{"formula": "carbon (C)", "sg": "Fd-3m", "case": "substitutional iron (Fe(C)), charge +1, spin 1/2, about D2d symmetry, nucleus: C with 4 C at 1.54 Å, 3.56 Å from the atom with the most spin, mean of 2 alike", "xc": "DFT-HSE06", "smallest-magnitude principal component of the carbon-13 HFC tensor [MHz]": -0.10, "A(¹³C) principal value (second largest in magnitude) [MHz]": -0.18, "largest-magnitude principal value of the ¹³C hyperfine tensor [MHz]": 1.51, "part of the ¹³C hyperfine constant a_iso due to core-electron spin polarization [MHz]": -0.03}
{"formula": "4H-SiC", "sg": "P63mc", "case": "Hg on Si's site, 4H polytype, charge 0, spin 1, on the hexagonal site of Si, about Cs symmetry, nucleus: C with 3 Si at 1.84 to 1.85 Å and 1 Hg at 2.21 Å, with the most spin", "xc": "DFT-HSE06", "smallest-magnitude principal component of the carbon-13 HFC tensor [MHz]": -1.03, "A(¹³C) principal value (second largest in magnitude) [MHz]": -3.16, "largest-magnitude principal value of the ¹³C hyperfine tensor [MHz]": 55.9, "part of the ¹³C hyperfine constant a_iso due to core-electron spin polarization [MHz]": -23.5}